Calculated properties

r²SCAN gives SnPb4Se4Te [R3m] (remark: doubtful) a conduction-band effective mass of 0.14 mₑ.
r²SCAN gives BaSrMgTeO₆ [Cm, No. 8] (remark: doubtful) a conduction-band effective mass of 0.38 mₑ.
PBEsol predicts that SiC₃O₈ [C2, No. 5] has a conduction-band effective mass of 1.67 mₑ.
LDA gives LuLiSTe [R3̄m, No. 166] a conduction-band effective mass of 0.73 mₑ.
PBEsol predicts that Rb₂CdGeS₄ [I4̄, No. 82] has a conduction-band effective mass of 0.35 mₑ.
r2SCAN+D3(BJ) gives In₂OTe₂ [I4₁md, No. 109] a conduction-band effective mass of 0.21 mₑ.
r²SCAN predicts that Hf₂TiGeC₄ [P3m1, No. 156] has a conduction-band effective mass of 0.54 mₑ.
HSE06 predicts that Ba₄N₂BrI [R3̄m, No. 166] has a conduction-band effective mass of 0.55 mₑ.
r²SCAN gives LiNbO3-type MgTiO3 [R3c] (remark: doubtful) a conduction-band effective mass of 1.92 mₑ.
WC gives Pb₃Sn₂Se₂Te₃ [R3m, No. 160] (remark: doubtful: the gap is so narrow that the bands may be inverted) a conduction-band effective mass of 0.10 mₑ.
r²SCAN gives BeZnCd₂S₄ [P4̄2m, No. 111] a conduction-band effective mass of 0.22 mₑ.
r²SCAN predicts that Mg₅SeS₂Te₂ [Imm2, No. 44] has a conduction-band effective mass of 0.25 mₑ.
HLE16 gives MgLu₂GeO₆ [R3̄, No. 148] a conduction-band effective mass of 0.58 mₑ.
r²SCAN predicts that PNbO₄ [Cmcm, No. 63] (remark: doubtful) has a conduction-band effective mass of 0.73 mₑ.
vdW-DF2 gives Ge₄RuP₄ [P1, No. 1] (remark: doubtful) a conduction-band effective mass of 0.26 mₑ.
HSE06 gives MgHg3S3Te [Pmn21] a conduction-band effective mass of 0.11 mₑ.